{"compound": "Tm5Pt2Te2", "space_group": "Cmce", "method": "HSE06", "cell volume per atom [Å^3/atom]": 25.2}